Calculated properties

Within HSE12, B19 TiPd in Pmma (+2.4% biaxial strain in the (100) plane) is found to have a calculated bandgap energy of 0.00 eV.
V3W5 in Im-3m, cubic ((110)-plane biaxial strain: +1.5%) was studied in PBEsol, where its V/N equals 14.8 Å³/atom.